Simulation summary

Pd(100) contact to ML WS₂; r2SCAN+rVV10; unrelaxed W_sep: 1.51 J m⁻²; interfacial spacing: 2.24 Å; work function Φ of the contact: 5.16 eV; vacuum-level shift ΔE_vac upon sheet adsorption: -0.280 eV
Al₆O₁₂Sr₄Te sodalite; r2SCAN meta-GGA; mean atomic volume: 18.0 Å^3/atom
Ru/AlAs(001) Schottky contact; r2SCAN with HSE06 band edges (remark: this method failed a lab check: a barrier's change between two contacts on one III–V crystal; this method failed a lab check: a barrier's change between two nitrides or other such compounds on Si or Ge); Schottky barrier Φn: 0.732 eV; Schottky barrier Φp: 1.26 eV
InₓAl₁₋ₓN (x = 0.25)/AlN interface on a (0001) GaN substrate; HSE06 with spin–orbit coupling; conduction band step from In₀.₂₅Al₀.₇₅N to AlN: 1.26 eV; calculated bandgap of In₀.₂₅Al₀.₇₅N: 3.57 eV; calculated bandgap of AlN: 5.08 eV
PbTiO₃(210) [P4mm]/Ba₂ZnN₂(001) [I4/mmm]; r2SCAN+rVV10 with HSE06 band edges; valence band step from Ba₂ZnN₂ to PbTiO₃: -2.07 eV; conduction band step from Ba₂ZnN₂ to PbTiO₃: -0.398 eV
O₆Si₂Zr in C2/c; HSE06 hybrid DFT; calculated min. direct gap: 6.88 eV; calculated band gap including spin-orbit coupling: 6.79 eV
SrNb₂O₆(101) [P2₁/c] with a Re(101̄0) [P6₃/mmc] overlayer; r2SCAN+rVV10 (remark: this method failed a lab check: work of separation); ideal work of separation (W_sep): 1.65 J m⁻²
Ga₂Mg₃Se₆ in C2; r2SCAN meta-GGA; compression modulus: 41 GPa
Au(111) on Bi2O3(−101) (bismite structure); r2SCAN+rVV10 with HSE06 band edges; Schottky barrier Φn: 2.16 eV
C2/c Nb2O5(100) on P-3m1 Ba5Nb4O15(0001); r2SCAN+rVV10 with HSE06 band edges; valence band step from Ba₅Nb₄O₁₅ to Nb₂O₅: -0.437 eV; conduction band step from Ba₅Nb₄O₁₅ to Nb₂O₅: -0.431 eV
Ca₆In₂O in Fm3̄m; r2SCAN meta-GGA; crystal density: 3.28 g/cm3; decomposition energy (negative if stable): 46 meV atom⁻¹; cohesive energy: 3.24 eV atom⁻¹; electronic density of states at the Fermi level N(EF): 0.50 per eV per atom
F-43m GaSb(110) on Pm-3m TlCl(110); r2SCAN+rVV10; ideal work of separation (W_sep): 0.334 J m⁻²; d_min (film–substrate): 2.34 Å; interfacial dipole: 0.258 eV
GaAs₁₋ₓPₓ (x = 0.0625)/AlₓGa₁₋ₓAs (x = 0.9375) interface on a (001) GaAs substrate; HSE06 with spin–orbit coupling; conduction band step from GaAs₀.₉₃₇₅P₀.₀₆₂₅ to Al₀.₉₃₇₅Ga₀.₀₆₂₅As: 0.0867 eV; valence band step from Al₀.₉₃₇₅Ga₀.₀₆₂₅As to GaAs₀.₉₃₇₅P₀.₀₆₂₅: 0.527 eV; calculated bandgap of GaAs₀.₉₃₇₅P₀.₀₆₂₅: 1.35 eV; calculated bandgap of Al₀.₉₃₇₅Ga₀.₀₆₂₅As: 1.97 eV
Cu₃TaTe₄(110) [P4̄3m] with a BaZrO₃(110) [Pm3̄m] overlayer, coincidence cell 2; r2SCAN+rVV10; ideal work of separation (W_sep): 0.798 J m⁻²; d_min (film–substrate): 1.89 Å; interfacial dipole: -0.354 eV
Zn₀.₇₅Mg₀.₂₅S₀.₆₂₅Se₀.₃₇₅/ZnₓMg₁₋ₓSe (x = 0.875) interface on a (001) GaAs substrate; HSE06 with spin–orbit coupling; conduction band step from Zn₀.₇₅Mg₀.₂₅S₀.₆₂₅Se₀.₃₇₅ to Zn₀.₈₇₅Mg₀.₁₂₅Se: -0.137 eV; valence band step from Zn₀.₈₇₅Mg₀.₁₂₅Se to Zn₀.₇₅Mg₀.₂₅S₀.₆₂₅Se₀.₃₇₅: -0.389 eV; calculated bandgap of Zn₀.₇₅Mg₀.₂₅S₀.₆₂₅Se₀.₃₇₅: 2.94 eV; calculated bandgap of Zn₀.₈₇₅Mg₀.₁₂₅Se: 2.42 eV
FeGa₃(111) [P4₂/mnm] with a C(111) [Fd3̄m] overlayer, coincidence cell 2; r2SCAN+rVV10; d_min (film–substrate): 1.94 Å